Calculated properties

Task: estimate the rev-vdW-DF2 result for an ordered monolayer of the thiol C7H8S (R-SH → RS* + H*, R = benzyl, H* on a surface anion) on Al$_2$O$_3$(0001) (α phase, clean surface) (3.41 molecules per nm², 2 per cell) (remark: this kind of calculation missed its lab check; such changes were mostly too negative).
Answer: coating-induced vacuum level shift without band bending -0.09 eV

Q: What does DFT-r2SCAN give for a pair made of an interstitial fluorine atom and substitutional hafnium on the silicon site in quartz (SiO$_2$) (No. 154) (net spin 0 μB at charge +1 and 1 μB at charge 0, in a metastable form at charge +1) (remark: the same atoms are lower as another defect; one vibration describes it poorly; one charge would lose its carrier to a band; such barriers missed their lab check, and real ones can be far lower)?
A: The classical hole capture barrier at charge 0 from the configuration coordinate diagram is 0.90 eV.

Q: What does binary-encounter-Bethe (BEB) theory on G0W0 levels//ωB97X-D3(BJ) give for gaseous THF (name: tetrahydrofuran) (remark: this method missed its lab check)?
A: The maximum of the total ionization cross section σ$_{ion}$(E) for electron collisions is 12.6 Å².

Task: estimate the r²SCAN+rVV10//rev-vdW-DF2 result for the reaction Rh(acac)(cod)* + O* → Rh(cod)* + CH3C(O)2CHC(CH3)O* on Rh(211) precovered with 7.9 O per nm² (1.78 nm² cell, acac: acetylacetonate, cod: 1,5-cyclooctadiene) (remark: the same calculation in rev-vdW-DF2 missed its lab check on clean surfaces' barriers; the surface itself rearranges; the layer rearranges into a higher form than its reference, and a lower one may exist; only an estimate, as no saddle converged; the slab's lower magnetic state isn't used).
Answer: activation barrier from reactants adsorbed at infinite separation 1.28 eV

Q: What does harmonic transition-state theory on optB88-vdW//rev-vdW-DF2 give for the reaction Ti(N(CH3)2)2Cl2* + SiI3* → Ti(N(CH3)2)2Cl* + SiClI3* on Si/Ti-terminated C54-TiSi2(131) (axes a < b < c) (remark: the same calculation in rev-vdW-DF2 missed its lab check on barriers; close to its periodic image, so may depend on the cell's size; the barrier may be far too high, as the top wasn't joined to the reactant; no saddle, as the path falls straight to the products; a reactant or product has no intact minimum)?
A: The log10 of the forward rate constant in site⁻¹ s⁻¹ at 200 °C and unit coverages is -1.4, the log10 of the forward rate constant in site⁻¹ s⁻¹ at 300 °C and unit coverages is 1.2 and the log10 of the forward rate constant in site⁻¹ s⁻¹ at 400 °C and unit coverages is 3.0.

Q: What does r²SCAN+rVV10 give for a Si3≡Si• dangling bond near the SiO$_2$/Si(001) interface (0.7 Å into the Si from interface 2, total charge 0, reaction: Si-H + H2O → Si-OH + H2) (remark: one path at one site in one model; not checked against measurements)?
A: The IS energy vs. isolated neutral passivated site + H$_2$O(g) is -0.44 eV, the transition-state energy E$_{TS}$ referenced to the isolated neutral passivated dangling bond and H$_2$O(g) is 1.21 eV and the E$_{final}$ − [E(isolated neutral passivated site) + E(H$_2$O, gas)] is -0.62 eV.

Task: estimate the r²SCAN+rVV10 result for wurtzite AlN with Zn on 16.7% of the cation sites and Hf on 16.7% of the cation sites ((0001) film at -3% biaxial strain, one quasi-random Al32Zn8Hf8N48 cell, uniform polarization reversal through the layered hexagonal structure).
Answer: volume per cation at the transition state 21.18 Å³, c/a (TS) 1.615 and calculated band-gap energy (at the transition state) 2.43 eV

Task: estimate the HISS result for an O dangling bond (backed by one Si) with added H near the interface of amorphous SiO2 on monolayer MoS2 (0.7 Å into the amorphous SiO2 from interface 2) (remark: one site in one model; includes a wider rearrangement of the stack; the defect moves or rebonds away from this site; a lower structure may be missing; the same calculation in HSE06 missed its lab check).
Answer: detachment energy of hydrogen as a free atom, with the charge state staying at 0 5.40 eV and binding energy of H relative to the free atom (positive = bound), Fermi energy at the valence band edge of monolayer MoS$_2$ 4.16 eV